DFT results

## SrGeS3 (space group C2/m), (11-1) surface, ending in S over S and GeS, from the bulk band edges
HSE06 results
E_vac − E_VBM: 6.5 eV

## BaCa(O2)2 (space group P-1), (1-10) surface, ending in O over BaCaO2, from the bulk band edges
r2SCAN results
E_vac − E_VBM: 3.9 eV

## (010) orthorhombic SrLaAgSeS2 surface (space group Cmcm), top layer Sr, then 2 S, from the bulk band edges
r²SCAN+rVV10 results
E_vac − E_VBM: 3.8 eV

## Mn2CrSbO6 (space group P21/c), (001) surface, ending in half a plane of Mn2O2 over 2 O, from the bulk band edges
HSE06 results
E_vac − E_VBM: 6.1 eV

## MoSb2O6 (space group P-1), (100) surface, ending in Sb over O and O, from the bulk band edges
r2SCAN results
E_vac − E_VBM: 5.9 eV

## Mg4Se3S (space group Pmn21), (100) surface, ending in Mg2SeS over Mg2Se2, from the bulk band edges
r²SCAN+rVV10 results
E_vac − E_VBM: 6.5 eV

## (111) orthorhombic Ba2CaPd3O6 surface (space group Fmmm), top layer O, then CaPdO, from the bulk band edges
r2SCAN results
E_vac − E_VBM: 4.6 eV

## monoclinic BaVO2(AsO4) (space group P21/c), (010) facet, top layer O, then Ba, from the bulk band edges
HSE06 results
E_vac − E_VBM: 7.7 eV

## Ba8In8O19 (space group Cm), (010) surface, ending in 3 Ba over 4 O, from the bulk band edges
r2SCAN results
E_vac − E_VBM: 2.6 eV

## (001) tetragonal AgCd2GaS4 surface (space group I-42m), top layer a half-occupied layer of Cd, then 2 S, from the bulk band edges
HSE06 results
E_vac − E_VBM: 6.0 eV

## (0001) trigonal Ba3P6O6N8 surface (space group P-3), top layer a half-occupied layer of Ba, then Ba and 3 O, from the bulk band edges
r2SCAN results
E_vac − E_VBM: 3.2 eV

## (101) tetragonal ordered Sr0.5Ca0.5O surface (space group I41/amd), top layer SrO, then CaO, from the bulk band edges
HSE06 results
E_vac − E_VBM: 4.2 eV

## (101) tetragonal ZnBeGe2N4 surface (space group I-4), top layer a half-occupied layer of Zn, then N, from the bulk band edges
HSE06 results
E_vac − E_VBM: 6.5 eV

## (20-1) beta-gallium oxide surface, top layer Ga, then O, from the bulk band edges
HSE06 results
E_vac − E_VBM: 9.2 eV

## (010) monoclinic C4H14CdCl4N2 surface (space group P21/c), top layer Cl, then H, from the bulk band edges
HSE06 results
E_vac − E_VBM: 7.7 eV

## monoclinic PdS2O7 (palladium(II) disulfate) (space group P21/c), (12-1) facet, top layer a half-occupied layer of O, then 2 O, a half-occupied layer of O and SO2, from the bulk band edges
HSE06 results
E_vac − E_VBM: 8.9 eV